DFT results

* SnGeC2 [Cmmm]: AM05 formation energy referenced to the P42/mnm phases of GeC and SnC 38.21 meV per atom